{"compound": "TiMgN₂", "space_group": "#166", "system": "(10-110)-oriented surface, terminated by N over MgTi", "method": "r2SCAN", "perpendicular relaxation of the outermost nitrogen atoms away from the slab's central plane [Å]": -0.10}
{"compound": "TaGe2", "space_group": "P6222", "system": "(0001) surface, ending in TaGe2 over TaGe2", "method": "r2SCAN", "perpendicular relaxation of the outermost tantalum atoms away from the slab's central plane [Å]": -0.13, "perpendicular relaxation of the outermost germanium atoms away from the slab's central plane [Å]": 0.24}
{"compound": "AlZnEr", "space_group": "#194", "system": "(10-12)-oriented surface, terminated by ZnAl over 2 Er", "method": "r2SCAN", "perpendicular relaxation of the outermost aluminum atoms away from the slab's central plane [Å]": -0.30, "perpendicular relaxation of the outermost zinc atoms away from the slab's central plane [Å]": -0.42}
{"compound": "trivanadium heptoxide", "space_group": "#15", "system": "(100)-oriented surface, terminated by O over O and VO", "method": "r2SCAN+U", "perpendicular relaxation of the outermost oxygen atoms away from the slab's central plane [Å]": -0.14}
{"compound": "Al₅Ni₂Ba", "space_group": "#71", "system": "(011)-oriented surface, terminated by a half layer of Ba over Al", "method": "r2SCAN", "perpendicular relaxation of the outermost barium atoms away from the slab's central plane [Å]": 0.00}
{"compound": "Nb₅Se₄", "space_group": "#87", "system": "(310)-oriented surface, terminated by Se over Nb, Se and Nb", "method": "r2SCAN", "perpendicular relaxation of the outermost selenium atoms away from the slab's central plane [Å]": 0.41}
{"compound": "GaSc₃C", "space_group": "#221", "system": "(110)-oriented surface, terminated by a half layer of Sc over ScGaC", "method": "r2SCAN", "perpendicular relaxation of the outermost scandium atoms away from the slab's central plane [Å]": -0.46}
{"compound": "Mg3ZnO4", "space_group": "Pmmm", "system": "(001) surface, ending in half a plane of ZnO over MgO", "method": "r2SCAN", "perpendicular relaxation of the outermost zinc atoms away from the slab's central plane [Å]": -0.18, "perpendicular relaxation of the outermost oxygen atoms away from the slab's central plane [Å]": -0.10}
{"compound": "V3Co20B6", "space_group": "Fm-3m", "system": "(100) surface, ending in half a plane of V over B", "method": "r2SCAN", "perpendicular relaxation of the outermost vanadium atoms away from the slab's central plane [Å]": -0.38}
{"compound": "molybdenyl nitrate", "space_group": "#14", "system": "(100)-oriented surface, terminated by O over ON", "method": "r2SCAN+rVV10", "perpendicular relaxation of the outermost oxygen atoms away from the slab's central plane [Å]": 0.01}
{"compound": "NiSnS₂O₈", "space_group": "#12", "system": "(001)-oriented surface, terminated by a half layer of Sn over O", "method": "r2SCAN+U", "perpendicular relaxation of the outermost tin atoms away from the slab's central plane [Å]": -0.44}
{"compound": "Zn3BeSe4", "space_group": "I-42m", "system": "(102) surface, ending in Se over Zn3BeSe2", "method": "r2SCAN", "perpendicular relaxation of the outermost selenium atoms away from the slab's central plane [Å]": 0.14}
{"compound": "TiRhIrZn", "space_group": "F-43m", "system": "(110) surface, ending in TiRhIrZn over TiRhIrZn", "method": "r2SCAN", "perpendicular relaxation of the outermost titanium atoms away from the slab's central plane [Å]": -0.07, "perpendicular relaxation of the outermost rhodium atoms away from the slab's central plane [Å]": -0.10, "perpendicular relaxation of the outermost iridium atoms away from the slab's central plane [Å]": -0.11, "perpendicular relaxation of the outermost zinc atoms away from the slab's central plane [Å]": 0.30}
{"compound": "LaCo2Ge2", "space_group": "I4/mmm", "system": "(101) surface, ending in half a plane of La over Co", "method": "r2SCAN", "perpendicular relaxation of the outermost lanthanum atoms away from the slab's central plane [Å]": -0.26}
{"compound": "TaHf₃C₄", "space_group": "#166", "system": "(01-12)-oriented surface, terminated by a half layer of Hf over 2 C", "method": "r2SCAN", "perpendicular relaxation of the outermost hafnium atoms away from the slab's central plane [Å]": -0.14}
{"compound": "Mg₃GeN", "space_group": "#221", "system": "(110)-oriented surface, terminated by a half layer of Mg over MgGeN", "method": "r2SCAN", "perpendicular relaxation of the outermost magnesium atoms away from the slab's central plane [Å]": -0.44}